Computed values

Calculations on the Hf–O complex (Hf_Al–O_i) in sapphire (aluminum oxide) (charge +2, spin 1/2, about C1 symmetry) with r2SCAN on HSE06 geometries yield a net unpaired spin on all aluminum atoms combined of 0.00 electrons, a net unpaired spin on all hafnium atoms combined of 0.00 electrons and a net unpaired spin on all oxygen atoms combined of 1.00 electrons. With hybrid DFT (HSE06), we obtain for S on N's site in wurtzite AlN in P63mc (charge 0, spin 1/2, about Cs symmetry) a net unpaired spin on all aluminum atoms combined of 0.64 electrons, a net unpaired spin on all nitrogen atoms combined of 0.36 electrons and a net unpaired spin on all sulfur atoms combined of 0.00 electrons.